With GGA-PBEsol, we obtain for RaCd2Bi2 (P-3m1) a bulk modulus of 35 GPa. With AM05, we obtain for Li2BaCaSb2 (P-3m1) a calculated smallest direct gap of 0.671 eV. With MACE-MPA-0 (machine-learned potential), we obtain for tetragonal Sc2HfAlC (P4/mmm) a volume of 17.9 Å³/atom. With HSE, we obtain for tetragonal Sn5S2Se3 (I4/mmm) (lattice fixed to that of Pb5S2Se3) (remark: doubtful: the cells may differ in a second way, such as a distortion that only some of them made, so their differences needn't come from the stated change) a calculated band gap of 0.28 eV. With r²SCAN, we obtain for Ag2InBS4 (I-4) (+2% biaxial strain in the (001) plane) an energy relative to the unstrained cell of 3.160 meV/atom and a mean in-plane stress, positive in tension of 1.234 GPa. With r²SCAN, we obtain for monoclinic Hg3SSe2 (Cc) a volume of 28.3 Å³/atom. Calculations on In2NP (P3m1) (-1.5% biaxial strain in the (0001) plane) with GGA-PBEsol yield an energy relative to the unstrained cell of 4.170 meV/atom and a mean in-plane stress, positive in tension of -2.335 GPa. With HISS, we obtain for rhombohedral Sr2Au3Si (R-3m) a calculated band gap of 0.00 eV.